Calculated properties

When Se substituting for S in RbCrS2O8 (P-3) (1 in 6) is calculated with PBEsol, the net spin magnetisation per cell is 9 μ_B and the largest atomic spin magnetic moment is 2.479 μ_B.
When a neutral vacant aluminum site (Va_Al) (site 2 of 2) in trigonal GaAl₂N₃ (gallium aluminum nitride) (P31m) (36-atom supercell, elemental reference states) is calculated with SevenNet-l3i5 (machine-learned potential), the E_f is 9.41 eV.
We ran PET-MAD-S 1.6 (machine-learned potential) on rhombohedral Mg₄ZnHg₃F₈ (magnesium zinc mercury fluoride) (R3̄m) (remark: doubtful: the cell and its end members may not have kept one structure) and found that its alloy formation enthalpy from the R3̄m parent compounds MgHgF₂ and MgZnF₂ is 2.519 meV per atom.
We ran r2SCAN on Ca2Al3Si4 (P21) and found that its unit-cell parameter a is 5.755 Å, its unit-cell edge length b is 7.871 Å and its lattice parameter c is 7.948 Å.
When rhombohedral Ca₄Ag₂ZnGa intermetallic (R3̄m) is calculated with MACE-MPA-0 (machine-learned potential) (remark: without LO-TO splitting), the top zone-centre optical mode is 165 cm⁻¹.
When Ta8CaPd7 (Cm) (middle pair) is calculated with PET-OMat-S (machine-learned potential), the binding energy Eb of the defect pair (negative for attraction) is -0.146 eV.
We ran vdW-DF3-opt1 on triclinic Ba₈Sr₂Ca intermetallic (P1̄) and found that its mean density of states in a window of roughly ±0.4 eV centred on EF is 1.508 states/eV per atom.
When rubidium on the cesium site (Rb_Cs) in orthorhombic CsFeF₄ (cesium iron fluoride) (Pbcm) (site fraction 1/4) is calculated with r2SCAN (remark: not the ground state; doubtful: it includes the strain energy of another functional's geometry), the energy of substitution is 0.11 eV.
When a neutral vacant selenium site (Va_Se) (next to 3 Cd and 1 Mg) in tetragonal MgCd₆ZnSe₈ (magnesium cadmium zinc selenide) (I4̄m2) (supercell size: 32 atoms) is calculated with r2SCAN, the average outward breathing displacement of the defect's nearest neighbours is -0.290 Å and the displacement d_max of the most displaced host atom is 0.798 Å.
We ran vdW-DF-cx on a neutral vacant rhodium site (Va_Rh) in tetragonal Rh₂PdSn intermetallic (I4/mmm) (supercell size: 32 atoms) and found that its mean density of states in a window of roughly ±0.4 eV centred on EF is 1.067 states/eV per atom.
We ran PET-OMat-S (machine-learned potential) on tetragonal Ti₄VFe₅ intermetallic (P4/mmm) and found that its G_VRH is 85.13 GPa, its Hill-averaged Young's modulus is 221.4 GPa, its elastic constant C11 is 315.0 GPa, its elastic constant C12 is 124.4 GPa, its elastic constant C13 is 116.5 GPa and its elastic constant C33 is 317.7 GPa.
When the (101) surface of tetragonal Nb₄Ir₅Zn intermetallic (P4/mmm) (8.5 Å thick) is calculated with r2SCAN, the mean density of states in a window of roughly ±0.2 eV centred on EF is 0.856 states/eV per atom.